Computed values

| formula | symmetry | functional | calculated band gap [eV] |
|---|---|---|---|
| zinc aluminate spinel | - | DFT (r2SCAN) | 4.74 |
| ordered Hf<sub>0.6</sub>Ti<sub>0.4</sub>N | Immm | DFT (LDA) | 0.00 |